Calculations on trigonal Se [P3121, #152] with PBEsol (remark: without LO-TO splitting) yield an ω_max(Γ) of 201 cm-1. As measured, it has a highest zone-centre phonon of 237 cm⁻¹ (trigonal, A1 mode, Raman scattering).